{"compound": "gaseous GaCl2(SMe)", "system": "name: dichloro(methanethiolato)gallium", "method": "ωB97M-V//ωB97X-D3(BJ)", "S 3p character of the vertically ionized orbital [%]": 85, "H 1s character of the vertically ionized orbital [%]": 5, "root-mean-square orbital radius r_rms of the electron removed by vertical ionization [angstrom]": 1.5}
{"compound": "gaseous SnH3(SMe)", "system": "name: trihydrido(methanethiolato)tin", "method": "ωB97M-V//ωB97X-D3(BJ)", "S 3p character of the vertically ionized orbital [%]": 88, "H 1s character of the vertically ionized orbital [%]": 11, "root-mean-square orbital radius r_rms of the electron removed by vertical ionization [angstrom]": 1.6}
{"compound": "gaseous CF3SH", "system": "name: trifluoromethanethiol", "method": "ωB97M-V//ωB97X-D3(BJ)", "S 3p character of the vertically ionized orbital [%]": 93, "F 2p character of the vertically ionized orbital [%]": 5, "root-mean-square orbital radius r_rms of the electron removed by vertical ionization [angstrom]": 1.3}
{"compound": "gaseous ZnS", "system": "name: zinc monosulfide", "method": "ωB97M-V//ωB97X-D3(BJ)", "S 3p character of the vertically ionized orbital [%]": 96, "root-mean-square orbital radius r_rms of the electron removed by vertical ionization [angstrom]": 1.4}
{"compound": "gaseous P(SH)3", "system": "name: tris(sulfanyl)phosphine", "method": "ωB97M-V//ωB97X-D3(BJ)", "S 3p character of the vertically ionized orbital [%]": 68, "P 3p character of the vertically ionized orbital [%]": 22, "P 3s character of the vertically ionized orbital [%]": 9, "root-mean-square orbital radius r_rms of the electron removed by vertical ionization [angstrom]": 2.1}
{"compound": "gaseous S(OMe)2", "system": "name: dimethoxosulfur", "method": "ωB97M-V//ωB97X-D3(BJ)", "S 3p character of the vertically ionized orbital [%]": 78, "O 2p character of the vertically ionized orbital [%]": 14, "root-mean-square orbital radius r_rms of the electron removed by vertical ionization [angstrom]": 1.5}
{"compound": "gaseous SH(OEt)", "system": "name: ethoxohydridosulfur", "method": "ωB97M-V//ωB97X-D3(BJ)", "S 3p character of the vertically ionized orbital [%]": 84, "O 2p character of the vertically ionized orbital [%]": 12, "root-mean-square orbital radius r_rms of the electron removed by vertical ionization [angstrom]": 1.4}
{"compound": "gaseous AsMe2(SMe)", "system": "name: (methanethiolato)dimethylarsine", "method": "ωB97M-V//ωB97X-D3(BJ)", "S 3p character of the vertically ionized orbital [%]": 71, "As 4p character of the vertically ionized orbital [%]": 11, "C 2p character of the vertically ionized orbital [%]": 7, "H 1s character of the vertically ionized orbital [%]": 6, "root-mean-square orbital radius r_rms of the electron removed by vertical ionization [angstrom]": 1.8}
{"compound": "gaseous TiCl4(SMe2)", "system": "name: tetrachloro(dimethyl sulfide)titanium", "method": "ωB97M-V//ωB97X-D3(BJ)", "S 3p character of the vertically ionized orbital [%]": 65, "Cl 3p character of the vertically ionized orbital [%]": 22, "H 1s character of the vertically ionized orbital [%]": 8, "root-mean-square orbital radius r_rms of the electron removed by vertical ionization [angstrom]": 2.1}
{"compound": "gaseous ReS2", "system": "name: rhenium disulfide", "method": "ωB97M-V//ωB97X-D3(BJ)", "S 3p character of the vertically ionized orbital [%]": 48, "Re 5d character of the vertically ionized orbital [%]": 31, "Re 6s character of the vertically ionized orbital [%]": 16, "portion of the vertically ionised orbital falling outside the shells occupied in the free atoms [%]": 5, "root-mean-square orbital radius r_rms of the electron removed by vertical ionization [angstrom]": 1.9}
{"compound": "gaseous ScCl2(SH)", "system": "name: dichloro(sulfanyl)scandium", "method": "ωB97M-V//ωB97X-D3(BJ)", "S 3p character of the vertically ionized orbital [%]": 87, "Sc 3d character of the vertically ionized orbital [%]": 10, "root-mean-square orbital radius r_rms of the electron removed by vertical ionization [angstrom]": 1.4}
{"compound": "gaseous SF", "system": "name: sulfur monofluoride", "method": "ωB97M-V//ωB97X-D3(BJ)", "S 3p character of the vertically ionized orbital [%]": 88, "F 2p character of the vertically ionized orbital [%]": 11, "root-mean-square orbital radius r_rms of the electron removed by vertical ionization [angstrom]": 1.3}